Simulation summary

Rh2SiSe5 (C2/m) / r²SCAN+rVV10 / calculated electronic band gap 0.7 eV
NiGaSbS$_4$ (P4$_1$22) / r²SCAN+rVV10 / calculated electronic band gap 0.1 eV
Mn$_4$HTe$_2$Br$_3$ (P222$_1$) / hybrid DFT (HSE06) / calculated electronic band gap 0.9 eV
ZrSe$_2$S (Pnma) / r²SCAN+rVV10 / calculated electronic band gap 0.8 eV